Simulation summary

the gas-phase reaction Hf(OiPr)4 + NH3 → Hf(NH2)(OiPr)3 + iPrOH was studied in ωB97M-V//PBE0-D3(BJ) (remark: not checked against measurements), where its reaction enthalpy at 298 K equals 73.5 kJ/mol, its Gibbs free energy of reaction at 298 K and 1 bar equals 64 kJ/mol, its Gibbs free energy of reaction at 500 K and 1 bar equals 54 kJ/mol and its Gibbs free energy of reaction at 700 K and 1 bar equals 44 kJ/mol. missing O atom with H added, near the boundary of amorphous Al₂O₃ on amorphous InGaZnO₄ (5.1 Å into the amorphous Al2O3 from interface 1) was studied in hybrid DFT (HSE06) (remark: one site in one model; a nearby site is lower; a lower state of another sort isn't counted; a lower structure may be missing; the passivant doesn't stay bonded at the defect; not checked against measurements), where its E_reaction (passivation, H₂ reservoir) at E_F = E_midgap of amorphous InGaZnO₄, negative for exothermic equals -2.18 eV. The reaction Si-H* + TiI4 → Si-I* + TiHI3 on Si(100)-(2×1):H with one H per dimer atom (1.18 nm² cell) was studied in optB88-vdW//r²SCAN+rVV10 (remark: r2SCAN+rVV10 missed its lab check on barriers), where its activation barrier from the adsorbed state equals 1.08 eV and its E_TS relative to the separated reactants equals 0.46 eV. the L12 Al3Sc(111) / 7 atomic planes of Ta-terminated rock-salt TaN(111) / L12 Al3Sc(111) junction (listed from the bottom up, matched at 4:13:4 surface cells, strained by up to 2.1%, each crystal's close-packed rows turned from the last one's by 14° then 14°, the two leads twinned) was studied in r²SCAN + Landauer transport (remark: this method missed its lab check on sharp joins of pure metals; an idealized interface), where its RA equals 3.77 fΩ m², its electron reflection coefficient R (mean) equals 67.0 % and its ballistic Landauer conductance per unit area equals 0.1775 ×10¹⁵ S/m².